We ran r²SCAN on Pb₅CuF₁₂ (space group C2/m) (remark: the magnetic order is undecided) and found that its net magnetic moment μ is 0.06 μ_B/atom. We ran r²SCAN on NiCoO₂ (space group P4/mmm) and found that its net magnetic moment μ is 0.00 μ_B/atom. When ZrFeSb (space group F4̄3m) is calculated with PBE, the net magnetic moment μ is 0.33 μ_B/atom. When CaZn₂Sb₂ (space group P3̄m1) is calculated with r²SCAN, the net magnetic moment μ is 0.00 μ_B/atom. When CaBeSi (space group P6₃/mmc) is calculated with PBE, the net magnetic moment μ is 0.00 μ_B/atom. When Rb₂CrGeCl₆ (space group I4/mmm) is calculated with r²SCAN+U+rVV10 (remark: the magnetic order is undecided), the net magnetic moment μ is 0.00 μ_B/atom. We ran r²SCANh on Ba₂(SeO₃)(SeO₄) (space group Pmc2₁) and found that its net magnetic moment μ is 0.00 μ_B/atom. We ran r²SCAN on KGaH₂ (space group Cmcm) and found that its net magnetic moment μ is 0.00 μ_B/atom.